Simulation summary

DFT (r2SCAN) predicts that ordered Zr1.5Ti0.5O3 (R3, #146) has a formation energy of -3.16 eV per atom.
DFT (r2SCAN) gives a (10-13) slab of Ti2InN MAX phase an E_surf of 1.73 J m⁻².